Simulation summary

Within a search for hops corrected in HSE06 (with a learned potential, which alone relaxed some or all structures), Ca3Sc4O9 (C2/m) (ion: Li, by: interstitial, directions: 1) is found to have a migration barrier for interstitial Li along the easiest path, by HSE06 of 1.98 eV.

Within HSE06 (on a learned potential's structures, which DFT didn't relax again where its forces were small, with any size correction from that potential's own relaxations, and in HSE06's lattice), ZnAl2O4 spinel (ion: Li, by: interstitial, directions: 1) is found to have a migration barrier for interstitial Li along the easiest path, by HSE06 of 0.71 eV.

Ca3V2H4Si2O8 (I4_1/acd) (ion: Li, by: interstitial, directions: 1) was studied in a search for hops corrected in HSE06 (with a learned potential, which alone relaxed some or all structures) (remark: here with no correction for the supercell's size), where its migration barrier for interstitial Li along the easiest path, by HSE06 equals 2.43 eV.